{"formula": "Fe3TlTe3", "sg": "P63/m", "xc": "DFT (r2SCAN)", "net moment [μB per atom]": 0.98}
{"formula": "PtP2", "sg": "C2/c", "xc": "MACE-MPA-0 (machine-learned potential)", "remark": "without LO-TO splitting", "top optical phonon [cm⁻¹]": 461}
{"formula": "rhombohedral AgAl", "sg": "R-3m", "xc": "DFT (PBE)", "lattice constant a [Å]": 2.966, "lattice constant c [Å]": 13.36, "density [g/cm³]": 6.599, "mean distance to the nearest neighbour [Å]": 2.809, "shortest distance from Ag to its first shell of neighbours [Å]": 2.809, "longest distance from Ag to its first shell of neighbours [Å]": 2.966}
{"formula": "tetragonal Re3Mn3In2C2", "sg": "P-4m2", "case": "(001) in-plane biaxial strain of -1.5%", "xc": "DFT (PBEsol)", "remark": "not the ground state", "lattice constant a [Å]": 3.970, "lattice constant c [Å]": 8.059, "density [g/cm³]": 12.77, "mean distance to the nearest neighbour [Å]": 2.147, "shortest distance from Re to its first shell of neighbours [Å]": 1.987, "longest distance from Re to its first shell of neighbours [Å]": 2.086}